{"compound": "MoRh2", "space_group": "Pnma, No. 62", "system": "(001) slab, 16.4 Å film", "method": "r2SCAN+SOC", "remark": "doubtful: it includes the strain energy of another functional's geometry", "surface energy σ [J/m^2]": 2.96}
{"compound": "Pt2Ga2Al", "space_group": "P-3m1", "system": "(10-10) surface, 11.0 Å film", "method": "HSE06", "remark": "doubtful: it includes the strain energy of another functional's geometry", "surface energy σ [J/m^2]": 1.65}
{"compound": "TaPd5Zn4", "space_group": "P4/mmm, No. 123", "system": "(110) slab, 8.0 Å film", "method": "vdW-DF2", "remark": "doubtful: it includes the strain energy of another functional's geometry", "surface energy σ [J/m^2]": 0.98}
{"compound": "TiTa5W6", "space_group": "Immm, No. 71", "system": "(001) slab, 6.8 Å film", "method": "MACE-MPA-0 (machine-learned potential)", "surface energy σ [J/m^2]": 2.91}
{"compound": "ScFeSi", "space_group": "P4/nmm", "system": "(100) surface, 5.8 Å film", "method": "HSE12s", "remark": "doubtful: it includes the strain energy of another functional's geometry", "surface energy σ [J/m^2]": 2.28}
{"compound": "CoCu5Al4", "space_group": "C2/m, No. 12", "system": "(010) slab, 4.0 Å film", "method": "EAM (force field)", "surface energy σ [J/m^2]": 1.30}
{"compound": "TaIr2Ga", "space_group": "I4/mmm, No. 139", "system": "(100) slab, 4.0 Å film", "method": "PBEsol", "surface energy σ [J/m^2]": 2.69}
{"compound": "HfCu2", "space_group": "P6/mmm, No. 191", "system": "(10-11) slab, 11.2 Å film", "method": "r²SCAN", "surface energy σ [J/m^2]": 1.81}
{"compound": "BaCaZn2Sn2", "space_group": "P-3m1, No. 164", "system": "(11-20) slab, 7.0 Å film", "method": "HSE06", "remark": "doubtful: it includes the strain energy of another functional's geometry", "surface energy σ [J/m^2]": 0.74}
{"compound": "rhombohedral Ni3Se2", "space_group": "R32, No. 155", "system": "(10-10) slab, 10.3 Å film", "method": "HSE06", "remark": "doubtful: it includes the strain energy of another functional's geometry", "surface energy σ [J/m^2]": 0.84}
{"compound": "K2PbSnAs2", "space_group": "P3m1, No. 156", "system": "(11-20) slab, 10.5 Å film", "method": "HSE06", "surface energy σ [J/m^2]": 0.43}
{"compound": "CuIn", "space_group": "P6/mmm, No. 191", "system": "(10-10) slab, 10.7 Å film", "method": "BEEF-vdW", "remark": "doubtful: it includes the strain energy of another functional's geometry", "surface energy σ [J/m^2]": 0.74}
{"compound": "Y4SiAs2Se", "space_group": "I-4m2, No. 119", "system": "(100) slab, 11.5 Å film", "method": "SOGGA", "remark": "doubtful: it includes the strain energy of another functional's geometry", "surface energy σ [J/m^2]": 0.83}
{"compound": "B19 NbPt", "system": "(100) slab, 11.5 Å film", "method": "PBEsol", "surface energy σ [J/m^2]": 2.44}
{"compound": "Zr3FeCu", "space_group": "C2/m, No. 12", "system": "(110) slab, 9.1 Å film", "method": "HSE06", "remark": "doubtful: it includes the strain energy of another functional's geometry", "surface energy σ [J/m^2]": 1.92}
{"compound": "Ti3Sn", "space_group": "I4/mmm, No. 139", "system": "(100) slab, 6.0 Å film", "method": "HSE06", "remark": "doubtful: it includes the strain energy of another functional's geometry", "surface energy σ [J/m^2]": 1.80}